* clean adatom-covered Ge(111)-(2×2) surface, reaction NH3(g) → NH2* + H* (dissociative adsorption; NH2 goes to the Ge adatom and H to the Ge rest atom) at an adatom and the nearest rest atom (bare Ge and bare Ge), 1.66 nm² supercell: r²SCAN+rVV10 length of the new N-Ge bond in the product 1.85 Å, length of the new H-Ge bond in the product 1.54 Å